We ran derived from AMSET without the carriers' screening of phonons (r2SCAN's bands fitted to HSE06's, with spin-orbit coupling), and from the phonons' Boltzmann equation (r2SCAN) on trigonal calcium cadmium zinc antimonide (CaCdZnSb2) (P3m1) (temperature: 300) and found that its maximum figure of merit zT under electron doping at 300 K based on the computed lattice thermal conductivity is 0.23.